| formula | system | functional | remark | energy relative to the polar Pca21 film [meV per formula unit] |
|---|---|---|---|---|
| tetragonal (P42/nmc) HfO2 with In on 6.25% of the cation sites and compensating vacancies on 1.56% of the O sites | clamped to the polar phase's (111) plane at -2% biaxial strain, in its own lowest orientation, one quasi-random Hf30In2O63 cell | HSE06 on r²SCAN+rVV10 geometries | the same calculation in r2SCAN+rVV10 missed its lab check; the tetragonal cell is distorted, and is tetragonal only on average | -8.0 |